First-principles data

| Crystal | Space group | Case | Theory | Remark | Result |
|---|---|---|---|---|---|
| Al-terminated θ-CuAl2(110) under a thin melt-quenched Al2O3 layer | - | layer of 49 atoms per nm², mean of 2 samples, cut with its top layer 1.35 Å above the next (Al) layer, termination variant 1, 163 Å² surface cell | r²SCAN | not checked against measurements; a learned potential made the layer | fraction of reflected electrons with conserved in-plane wavevector 0.37; electron interband reflection coefficient 0.45 |
| layered hexagonal AlN alloyed with B (16.7% of the cation sublattice), flat layers imposed | - | 0 GPa, Al₄₀B₈N₄₈ quasirandom supercell, single configuration | HSE06 on r²SCAN+rVV10 geometries | not checked against measurements | ΔE_VBM with respect to the wurtzite phase (aligned at anion sites) 1.07 eV; conduction band edge position relative to the wurtzite conduction band edge, aligned at the anions -0.18 eV |
| a-WO₃ surface (4.1 OH nm⁻²) representing the native oxide of tungsten | - | reaction HfCp2Me2 → Hf(C5H5)2Me* + Me* (HfCp2Me2 = bis(cyclopentadienyl)dimethylhafnium), 1.46 nm² surface unit cell | r²SCAN+rVV10 | this method missed its lab check on barriers; one patch of a glass that a learned potential made | Ea from the adsorbed state 0.57 eV; transition-state energy relative to the separated reactants -0.38 eV |
| Nb_2 cluster on 1L-WSe₂ | - | most stable cluster geometry obtained, surface reaction not included | GGA-PBEsol | the same calculation in r2SCAN+rVV10 missed its lab check; the program warned about an electronic state | mean adsorption energy per atom relative to free atoms (positive = exothermic) 3.58 eV |
| amorphous Al2O3 with 7.2 OH per nm² | - | tetrakis(dimethylamido)molybdenum adsorbed on a full inhibitor layer of acetylacetone (enol) (bound by Hacac + OH* → C5H7O2* + H2O; 3.6 per nm²), 1.11 nm² cell | HSE06-D3(BJ)//r²SCAN+rVV10 | not checked against measurements; one patch of a glass that a learned potential made; the slab has a lower form | adsorption energy for molecular (undissociated) adsorption, negative if favourable -0.69 eV |
| gas-phase reaction Ru(vtms)(CO)4 → Ru(CO)4 + SiMe3(vinyl) | - | vtms: vinyltrimethylsilane | PBE0-D3(BJ) | - | shortest Ru–C bond distance to the departing ligand in the reactant 2.219 angstrom; longest ruthenium-carbon distance to the departing ligand in the reactant 2.246 angstrom; total Wiberg-Mayer bond index to the leaving ligand 0.80; net Bader charge on the leaving group in the reactant -0.17 e; unrelaxed electronic dissociation energy 237 kJ mol⁻¹ |
| aqueous peracetic acid oxidation of the Si-Ge bond in a Si(OSiH₃)(GeH₃)₂-GeH₃ cluster representing SiGe with a native oxide layer | - | oxidation in a single elementary step, 1 molar etchant, 3 more waters included explicitly | LC-ωPBE-D3(BJ)/SMD//B3LYP-D4 | this method missed its lab check; ωB97M-V's barriers for Ge and SiGe are far above those from measured etch rates | Gibbs free energy barrier at 25 °C (largest rise from the reactants or any preceding minimum) 117.8 kJ mol⁻¹; decadic logarithm of the Eyring–Polanyi rate per bond in s⁻¹ at 25 °C with etchant at 1 mol dm⁻³ -7.8 |
| amorphous In-Ga-Zn oxide (In:Ga:Zn = 1:3:6) | - | O atom (bonded to 2 Ga and 1 Zn; 3.94 Å from the defect) at an O vacancy holding two H (charge 0; as two H on metals; the missing O was bonded to 1 In, 1 Ga and 1 Zn; nearest metals Ga at 2.2 Å, Zn at 2.2 Å, In at 2.3 Å, Zn at 3.3 Å and Zn at 3.5 Å) | r²SCAN | not checked against measurements; a learned potential made the glass; with the core hole its sign may differ | initial-state O 1s core-level binding energy shift relative to the O average in the defect-free film 0.26 eV; ΔEB(O 1s, initial state) with respect to the same site in the defect-free cell -0.07 eV |
| gas-phase reaction Ir(C5Me5)(chd) + H2 → IrH(chd) + C5Me5H | - | chd: 1,3-cyclohexadiene | transition-state theory on PBE0-D3(BJ) | not checked against measurements; the saddle lies below the separated products; oxidative addition wasn't searched | log10 of the pseudo-first-order rate constant in s⁻¹ at 100 Pa of co-reactant and 200 °C -17.0; log10 of the pseudo-first-order rate constant in s⁻¹ at 100 Pa of co-reactant and 300 °C -12.2; log10 of the pseudo-first-order rate constant in s⁻¹ at 100 Pa of co-reactant and 400 °C -8.8 |
| SiHF₂_ad → SiHF_ad + F_ad on TiSi₂(021) (C49 phase, Si termination, axes b > c > a) | - | - | RPBE//rev-vdW-DF2 | - | ETS − EIS, with the adsorbed reactant as initial state 0.71 eV |
| wurtzite-type AlN containing Zr at 6.25% of cation sites and charge-balancing cation vacancies at 2.08% of cation sites | - | (0001) film, 0% biaxial strain, one Al₄₄Zr₃N₄₈ SQS | r²SCAN+rVV10 | not checked against measurements | clamped static relative permittivity perpendicular to the c axis 8.35; static dielectric constant along c at fixed strain 11.67 |
| dissociative electron attachment to gas-phase W(OH) giving OH⁻ and W | - | - | ωB97M-V//ωB97X-D3(BJ) | not checked against measurements; includes a large, rough spin-orbit shift; a ground state's spin is unsure | thermodynamic threshold energy at 0 K 2.95 eV |
| reaction InHF₂(g) → InHF(g) + F(g) | - | - | ωB97M-V//ωB97X-D3(BJ) | not checked against measurements | bond dissociation energy D_0 4.78 eV |
| rutile TiO2 with 2 Al for Ti and 1 O vacancy in 8 formula units | - | lowest arrangement found, (001) film clamped to the lattice of RuO2, space group Cm | r²SCAN+rVV10 | not checked against measurements | strain energy relative to the unstrained cell 13.7 meV per formula unit; mean biaxial stress (negative if compressive) -5.1 GPa; epitaxial strain (biaxial, positive if tensile) -1.49 % |
| (101)-oriented alpha-cristobalite SiO₂ with a silanol number of 4.9 OH/nm2 (all single silanols) | - | reaction O-AlMe2* + OH → O-AlMe(OH)* + Me (ligand's substitution by a radical; following O-H* + AlMe3 → O-AlMe2* + CH4; the grafted Al is bonded to one O and one OH of the surface), 1.63 nm² surface cell | r²SCAN+rVV10 | an electron probably moves on adsorption; the surface has already gained unpaired spins | ΔE_ZPE for the forward barrier from the adsorbed state -0.04 eV; zero-point energy correction to the adsorption energy before reaction 0.07 eV |
| V₂CAs MAX phase | - | at the r2SCAN equilibrium geometry | r²SCAN + SOC + Boltzmann transport with a constant mean free path | the same calculation in r2SCAN missed its lab check | apparent carrier density 1/(e·abs(⟨RH⟩)) at 295 K 3.89 ×10²² cm⁻³; μ_Hall/ℓ (T = 295 K, MFP ℓ in nm) 1.38 cm2/V·s |
| clean TiN(100) surface | - | reaction [CHO2]* + Ru(EtCp)2 → EtCp* + [CHO2]Ru(EtCp)* (Ru(EtCp)2 = bis(ethylcyclopentadienyl)ruthenium) at a full inhibitor layer of HCOOH (bound by HCOOH → CHO2* + ½ H2; 5.6 per nm²), supercell area 1.78 nm², p_gas = 10 Pa | transition-state theory on r²SCAN+rVV10 | not checked against measurements; from a constrained structure, not a true saddle; the final products' energy is unknown; with estimated vibrations | log10 of the site-normalized net reaction rate in s⁻¹ at 150 °C, with competing channels neglected -37.1; log10 of the site-normalized net reaction rate in s⁻¹ at 250 °C, with competing channels neglected -30.2; log10 of the site-normalized net reaction rate in s⁻¹ at 350 °C, with competing channels neglected -25.5 |
| gas-phase dissociative electron attachment e⁻ + Mo(CO)3(CNMe) → Mo(CO)3 + CNMe⁻ (as loosely held pieces) | - | CNMe: methyl isocyanide | B2GP-PLYP-D3(BJ)//ωB97X-D3(BJ) | not checked against measurements | thermodynamic threshold energy at 0 K 2.06 eV |
| gaseous InMe(iBu)⁺ | - | singlet, cation of: isobutyl(methyl)indium | ωB97X-D3(BJ) | - | shortest centre–ligand In–C bond distance 2.086 angstrom; longest In(center)–C(ligand) distance 2.103 angstrom; angle subtended at In by two C atoms 179 ° |
| second intermediate in the aqueous oxidation of the Si-Si bond of SiF-Si across the dimer of a nine-atom cage cut from Si(100) and capped with H (a cluster model of silicon) by HO2⁻ | - | 3 further explicit waters, etchant at 1 mol/L, multistep oxidation; at this point: with the bond broken and a new group on the center | ωB97M-V/SMD//B3LYP-D4 | - | IAO-derived charge of the silicon center 1.13 e; net atomic charge of the leaving Si from IAO population analysis -0.43 e; Wiberg bond index of the newly formed Si–O bond 0.80 |
| BN | F-43m | Fe on B's site | r²SCAN | - | shortest Fe–N bond length, q = -1 1.83 angstrom; off-centre displacement of the Fe atom at charge -1 0.00 angstrom; shortest Fe–N bond length, q = -2 1.84 angstrom; off-centre displacement of the Fe atom at charge -2 0.02 angstrom |
| bare W(110) | - | reaction HfCp2Me2 → Hf(C5H5)2Me* + Me* (HfCp2Me2 = bis(cyclopentadienyl)dimethylhafnium) at a full inhibitor layer of acetylacetone (enol) (bound by Hacac → C5H7O2* + ½ H2; 2.7 per nm²), less one molecule per cell,, 1.48 nm² cell | r²SCAN+rVV10 | not checked against measurements | adsorbed-product state energy with respect to the isolated reactants -0.90 eV |
| amorphous In-Ga-Zn oxide (In:Ga:Zn = 4:2:3) | - | In atom (bonded to 6 O; 3.79 Å from the defect) at an O vacancy holding one H (charge -1; as H on metal; the missing O was bonded to 1 In, 1 Ga and 1 Zn; nearest metals Ga at 1.4 Å, In at 1.8 Å, Zn at 2.2 Å, In at 3.2 Å and Zn at 3.3 Å) | r²SCAN | not checked against measurements; a learned potential made the glass; it may ionize in a larger cell; metals trap two of the electrons, and in HSE06 such forms are almost never as stable as charge +1; without the cell's charged background, about 0.2 eV higher per unit of positive charge; with the core hole its sign may differ | initial-state In 1s core-level binding energy shift relative to the In average in the defect-free film -0.07 eV; ΔEB(In 1s, initial state) with respect to the same site in the defect-free cell 0.10 eV |
| magnesium monoxide | Fm3̄m | sheared along [100] on (001), cell otherwise free to relax | r²SCAN | - | d(Mg–O) of the most stretched bond at shear strain γ = 17.5% 2.199 angstrom; d(Mg–O) of the most stretched bond at shear strain γ = 21% 2.259 angstrom; d(Mg–O) of the most stretched bond at shear strain γ = 24.5% 2.348 angstrom; d(Mg–O) of the most stretched bond at shear strain γ = 26.2% 2.403 angstrom; d(Mg–O) of the most stretched bond at shear strain γ = 28% 2.465 angstrom |
| interstitial H in amorphous InGaZnO4 | - | charge -1, with H bonded to In at 1.87 Å, Ga at 1.87 Å, and 2.49 Å from the nearest O | r²SCAN | a learned potential made the glass; this method's wavenumbers just missed their lab check | highest H vibrational frequency in the harmonic approximation 1420 cm-1; H Bader charge -0.47 e |
| the gas-phase dissociative electron attachment e⁻ + MoOClI → MoOCl + I⁻ | - | - | PBE0-D3(BJ)//ωB97X-D3(BJ) | not checked against measurements | thermodynamic threshold energy at 0 K 0.13 eV |
| amorphous indium gallium zinc oxide with an atomic ratio of In:Ga:Zn = 2:1:1 | - | Ga atom (neighbours O at 1.83, 1.87, 1.88 and 1.92 Å; nearest metal Ga at 2.73 Å; 2.25 Å from the defect) at an O vacancy (charge +2; the missing O was bonded to 2 Ga and 1 Zn; nearest metals Zn at 2.0 Å, Ga at 2.2 Å, Ga at 2.3 Å, Ga at 2.5 Å and Ga at 3.3 Å) | r²SCAN | not checked against measurements; a learned potential made the glass; without the cell's charged background, about 0.2 eV higher per unit of positive charge; with the core hole its sign may differ | initial-state Ga 1s core-level binding energy shift relative to the Ga average in the defect-free film 0.97 eV; ΔEB(Ga 1s, initial state) with respect to the same site in the defect-free cell 0.71 eV |
| β-Ga₂O₃(010) slab with a fluorinated surface holding 11.6 F per nm² | - | ligand transfer F* + SiHCl(CH3)2 → H* + SiFCl(CH3)2, which hands H to a top Ga atom (originally bonded to 3 F and 2 O), surface unit cell of 1.37 nm² | HSE06-D3(BJ)//r²SCAN+rVV10 | r2SCAN+rVV10 missed its lab check on barriers; the surface is metastable, as it has a lower form | intrinsic activation energy (relative to the adsorbed reactant) 0.46 eV; transition-state energy relative to the separated reactants -0.54 eV; energy barrier of the back reaction from the adsorbed products 0.98 eV; highest overall barrier between any state and a later state, with the desorption step counted 0.93 eV |
| isolated Be⁰–Ta⁰ atom pair | - | lowest-energy state found, zero impact parameter, as a function of c.m. collision energy | scalar-relativistic r²SCAN | not checked against measurements | minimum approach distance at an energy of 300 eV 0.576 angstrom; minimum approach distance at an energy of 1000 eV 0.3846 angstrom; minimum approach distance at an energy of 3000 eV 0.2461 angstrom |
| freestanding anatase (I41/amd) TiO₂ (101) slab with 4 cation layers | - | clean slab with optimized in-plane lattice vectors, areas as cleaved | HSE06 on r²SCAN+rVV10 geometries | not checked against measurements; the k-mesh can miss a band edge | ionization energy averaged over both surfaces 8.47 eV; Eea averaged over the two sides 4.53 eV; computed band gap (counting any surface states) 3.9 eV |
| Cu₄TlSe₃ | P4/mmm | at the r2SCAN equilibrium geometry | PBEsol + Boltzmann transport with a constant mean free path | the same calculation in r2SCAN missed its lab check; the mean Hall coefficient's sign depends on the scattering that is assumed; so anisotropic that a polycrystal's value can lie far from the mean | ordinary low-field Hall coefficient RH for B ∥ a at 295 K (negative for electrons) 2.39 ×10⁻¹⁰ m³/C; low-field ordinary RH (295 K, H ∥ c) 8.45 ×10⁻¹⁰ m³/C; direction-averaged initial slope dρ_H/dB of the ordinary Hall resistivity at 295 K (negative if electron-like) 4.41 ×10⁻¹⁰ m³/C |
| zirconium silicon telluride | P4/nmm | at the r2SCAN equilibrium geometry | r²SCAN + SOC + Boltzmann transport with a constant mean free path | the same calculation in r2SCAN missed its lab check; without dispersion, so weakly bound layers or chains may lie too far apart; so anisotropic that a polycrystal's value can lie far from the mean | ordinary low-field Hall coefficient RH for B ∥ a at 295 K (negative for electrons) -14.6 ×10⁻¹⁰ m³/C; low-field ordinary RH (295 K, H ∥ c) 1.19 ×10⁻¹⁰ m³/C; direction-averaged initial slope dρ_H/dB of the ordinary Hall resistivity at 295 K (negative if electron-like) -9.34 ×10⁻¹⁰ m³/C |